Simulation summary

With DFT-r2SCAN, we obtain for ordered MoAs0.5P0.5 (P-6m2, No. 187) a bulk modulus of 212 GPa. Calculations on rock-salt sodium fluoride with DFT-PBEsol yield a bulk modulus of 49 GPa. As measured, NaF (Fm-3m) has a bulk modulus of 46.5 GPa (NaCl structure, 298 K, adiabatic). Calculations on AuAg (P4/mmm) with PET-OMAD-S (machine-learned potential) yield a bulk modulus of 135 GPa. With DFT-PBEsol, we obtain for tetragonal PbTiO3 (P4mm) (-2% biaxial strain in the (001) plane) a bulk modulus of 74 GPa. Experiment gives unstrained PbTiO3 (tetragonal perovskite, P4mm) a bulk modulus of 85.7 GPa (X-ray diffraction).